First-principles data

compound & system & functional & remark & ¹⁷O C_Q [MHz] \\
\hline
amorphous InGaZnO$_4$ (a-InGaZnO$_4$) & O atom (bonded to 2 Ga and 1 Zn; to 1 In, 1 Ga and 1 Zn without the defect; 2.76 Å from the defect) at interstitial H (charge -1; as a hydroxyl; nearest metals Zn at 2.3 Å, Ga at 2.3 Å, In at 2.6 Å, Ga at 2.7 Å and Ga at 3.2 Å) & LAK on r²SCAN geometries & such values missed their lab check; a learned potential made the glass; it may ionize in a larger cell; metals trap two of the electrons, and in HSE06 such forms are almost never as stable as charge +1; includes a lasting rearrangement of the glass & 4.41 \\